Compound  Case  Method  Effective coordination number (ECN) of Nb  Average first-shell bond length of Nb [Å]  Effective coordination number (ECN) of Zr  Average first-shell bond length of Zr [Å]  Effective coordination number (ECN) of Ba  Average first-shell bond length of Ba [Å]
(Ba, Nb):ZrO₂, antipolar orthorhombic Pbca, Ba/(all cations) = 6.25%, Nb/(all cations) = 12.5%  unstressed, disorder represented by a single Zr₂₆Nb₄Ba₂O₆₄ quasirandom cell  r2SCAN+rVV10  6.2  2.035  6.7  2.151  7.0  2.520